DFT results

r²SCAN+rVV10 run on wurtzite AlN with Cr on 4.17% of the cation sites, stress-free, one quasi-random Al46Cr2N48 cell, single domain (remark: not checked against measurements) finished: piezoelectric tensor component e33 = 1.63 C/m², piezoelectric tensor component e31 = -0.61 C/m², piezoelectric tensor component e15 = -0.27 C/m², thin-film piezoelectric stress constant e31,f (clamped) = -1.13 C/m²
LDA run on polar orthorhombic (Pca21) HfO₂ with Ce on 3.12% of the cation sites, cell and ions relaxed to zero stress, single Hf₃₁CeO₆₄ SQS cell, single-domain state, 1 along the long axis, 3 along P measured from the fluorite phase (remark: not checked against measurements) finished: piezoelectric tensor component e33 = -1.53 C/m², piezoelectric tensor component e31 = -1.25 C/m², piezoelectric tensor component e32 = -1.37 C/m², piezoelectric tensor component e15 = -0.14 C/m², piezoelectric tensor component e24 = 0.71 C/m²
LDA run on vacancy-compensated Ba-doped Pca2₁ ZrO₂, Ba on 3.12% of cation sites and vacancies on 1.56% of O sites, (001) film, +3% biaxial strain, Zr₃₁BaO₆₃ SQS cell, single domain, axis 1 = long axis, axis 3 ∥ P (fluorite reference) (remark: not checked against measurements) finished: piezoelectric tensor component e33 = -2.53 C/m², piezoelectric tensor component e31 = -3.05 C/m², piezoelectric tensor component e32 = -2.45 C/m², piezoelectric tensor component e15 = -0.64 C/m², piezoelectric tensor component e24 = 0.43 C/m²
GGA-PBEsol run on polar orthorhombic (Pca21) Hf0.5Zr0.5O2 with Lu on 6.25% of the cation sites and compensating vacancies on 1.56% of the O sites, (111) film at +2% biaxial strain, one quasi-random Hf15Zr15Lu2O63 cell, single domain, axis 1 the long one and 3 along the polarization as counted from fluorite (remark: not checked against measurements) finished: piezoelectric tensor component e33 = -1.15 C/m², piezoelectric tensor component e31 = -2.03 C/m², piezoelectric tensor component e32 = -1.69 C/m², piezoelectric tensor component e15 = -0.31 C/m², piezoelectric tensor component e24 = 0.76 C/m²
LDA run on o-ZrO₂ (Pca2₁, polar), single-domain (011) epitaxial film at 0% in-plane biaxial strain, 1 ∥ long axis, 3 ∥ polarization defined relative to the fluorite phase (remark: not checked against measurements) finished: piezoelectric tensor component e33 = -1.78 C/m², piezoelectric tensor component e31 = -1.21 C/m², piezoelectric tensor component e32 = -1.72 C/m², piezoelectric tensor component e15 = -0.19 C/m², piezoelectric tensor component e24 = 0.77 C/m²
r²SCAN run on polar orthorhombic (Pca21) Hf₀.₅Zr₀.₅O₂ with Ge on 6.25% of the cation sites, (111) film, 0% biaxial strain, Hf₁₅Zr₁₅Ge₂O₆₄ SQS cell, single domain, axis 1 = long axis, axis 3 ∥ P (fluorite reference) (remark: not checked against measurements) finished: piezoelectric tensor component e33 = -1.83 C/m², piezoelectric tensor component e31 = -2.89 C/m², piezoelectric tensor component e32 = -1.88 C/m², piezoelectric tensor component e15 = -0.57 C/m², piezoelectric tensor component e24 = 0.79 C/m²
LDA run on polar o-ZrO₂ co-doped on the cation sublattice with Al (6.25%) and Ta (6.25%), (001) film, 0% biaxial strain, Zr₂₈Al₂Ta₂O₆₄ SQS cell, single domain, axis 1 = long axis, axis 3 ∥ P (fluorite reference) (remark: not checked against measurements) finished: piezoelectric tensor component e33 = -1.84 C/m², piezoelectric tensor component e31 = -1.70 C/m², piezoelectric tensor component e32 = -1.90 C/m², piezoelectric tensor component e15 = -0.24 C/m², piezoelectric tensor component e24 = 0.87 C/m²
HSE run on Pca2_1 ZrO₂:Al with 6.25% Al on the cation sublattice and 1.56% compensating plus 3.12% uncompensated V_O on the O sublattice, cell and ions relaxed to zero stress, single Zr₃₀Al₂O₆₁ SQS cell, single-domain state, 1 along the long axis, 3 along P measured from the fluorite phase (remark: not checked against measurements) finished: piezoelectric tensor component e33 = -0.95 C/m², piezoelectric tensor component e31 = -0.90 C/m², piezoelectric tensor component e32 = -1.11 C/m², piezoelectric tensor component e15 = -0.12 C/m², piezoelectric tensor component e24 = 0.98 C/m²